DFT results

crystal & space group & system & method & remark & result \\
\hline
orthorhombic Be$_{2}$Si$_{3}$CN$_{4}$ & F222, #22 & - & DFT-HSE06 & - & calculated E$_{g}$^dir 4.10 eV; mass density 3.26 g/cm3; formation energy with respect to competing phases 35 meV/atom \\
BeTiN2 & Pna21 & - & DFT-r2SCAN & - & calculated E$_{g}$^dir 2.82 eV \\
triclinic AlW$_{2}$O$_{6}$ & P$\bar{1}$, #2 & - & DFT-r2SCAN & - & K$_{0}$ 270 GPa \\
rhombohedral Gd$_{25}$Mo$_{3}$O$_{48}$ & R$\bar{3}$, #148 & - & DFT-r2SCAN & - & shear modulus G 56 GPa; E 150 GPa \\
hexagonal Ta$_{3}$In$_{2}$C$_{2}$ & P6$_{3}$/mmc, #194 & (0001) surface plane, slab: large & DFT-r2SCAN & - & DFT-r2SCAN adsorption energy of atomic hydrogen -0.04 eV; DFT-r2SCAN adsorption energy of atomic oxygen -0.11 eV; r2SCAN adsorption energy of H relative to that of O 0.08 eV \\
Ni3Rh & Pm-3m & - & DFT-r2SCAN & - & cell volume per atom 11.6 Å³/atom \\
rhombohedral AlTi$_{3}$O$_{6}$ & R$\bar{3}$, #148 & - & DFT-HSE06 & - & calculated band gap 2.20 eV \\
MgAgAs-type HoPdSb & - & - & r²SCANh & 4f moments left out & magnetization M 0.00 μB per atom \\
monoclinic Cu$_{15}$Sc$_{7}$Ir$_{8}$O$_{30}$ & C2/m, #12 & - & DFT-HSE06 & - & ΔE$_{f}$ -1.48 eV per atom \\
triclinic Ni$_{17}$Rh$_{2}$O$_{20}$ & P$\bar{1}$, #2 & (11$\bar{6}$) surface plane, on: cation & DFT-r2SCAN & - & adsorption energy for H$_{2}$O bound to a cationic metal or metalloid centre -1.13 eV; adsorption energy for NH$_{3}$ bound to a cationic metal or metalloid centre -1.66 eV; E$_{ads}$(H$_{2}$O) − E$_{ads}$(NH$_{3}$) on a metal or metalloid ion 0.54 eV \\
orthorhombic TlAgMgCdSe$_{4}$ & P222$_{1}$, #17 & (101) surface plane & DFT-r2SCAN & - & specific surface energy 0.36 J/m^2 \\
triclinic Mg$_{3}$In$_{4}$Al$_{3}$SnSbN$_{12}$ & P1, #1 & - & DFT-r2SCAN & - & magnetization M 0.00 μB per atom \\